Computed values

| Crystal | Theory | Remark | φBn [eV] | φBp [eV] | expt. |
|---|---|---|---|---|---|
| In/InP(100) | r2SCAN with HSE06 band edges | this method failed a lab check: a barrier's change between two contacts on one III–V crystal; this method failed a lab check: a barrier's change between two nitrides or other such compounds on Si or Ge | 0.414 | 0.922 | In on InP: Schottky barrier for electrons 0.35 eV (single crystal, (110) face, n-type, clean UHV-cleaved surface, I-V) |